At the LDA level, the Si(111) surface with 2/3 ML of I and 1/3 ML of H at a strain of −3% shows a grafting energy of -0.467 eV per site.

According to LDA, the CN-functionalized carbon face of +2.5%-strained 3C-SiC(111) has a grafting energy of 0.649 eV per site, an ionisation potential of 11.3 eV and an electron affinity of 10.1 eV.